Compound & Space group & Method & E$_{form}$ [eV/atom] \\
\hline
NiAuGe$_{2}$ & P$\bar{3}$m1 & r2SCAN & -0.09 \\
Sr$_{2}$MgZn$_{4}$Ge$_{3}$ & P$\bar{4}$m2 & r2SCAN & -0.41 \\
Ti3Nb2Sn & Cmmm & r2SCAN & -0.20 \\
LiSc$_{2}$MgHg$_{4}$ & R$\bar{3}$m & r2SCAN & -0.45 \\
Na$_{2}$AlBr$_{5}$ & Cmcm & r2SCAN+rVV10 & -1.43 \\
SrRhZn$_{3}$ & P4/nmm & r2SCAN & -0.38 \\
AgNiPtO$_{4}$ & Imma & r2SCAN+U & -0.74 \\
CoPd$_{2}$Pt & P4mm & r2SCAN & -0.08 \\
RhIrIn2 & Fm-3m & r2SCAN & -0.33 \\
BaYAlS$_{4}$ & P2$_{1}$/m & r2SCAN+rVV10 & -2.07 \\
HfMn$_{4}$Al & F$\bar{4}$3m & r2SCAN & -0.14 \\
Bi$_{2}$Ti$_{2}$O$_{7}$ & Ima2 & r2SCAN & -2.42 \\
ZrNiAs$_{2}$ & P4/nmm & r2SCAN & -0.80 \\
KNbS$_{6}$ & Cc & r2SCAN & -0.83 \\
Ca$_{3}$Ga$_{2}$Sn$_{2}$SiO$_{12}$ & I4$_{1}$/acd & r2SCAN & -2.64 \\
Ir$_{3}$Pt & R$\bar{3}$m & r2SCAN & 0.04 \\